Simulation summary

PET-OMAD-S (machine-learned potential) gives InSn in P4/mmm (remark: doubtful: the cell and its end members may not have kept one structure) a ΔE_mix vs. I4/mmm In and I4/mmm Sn of -1.257 meV atom⁻¹.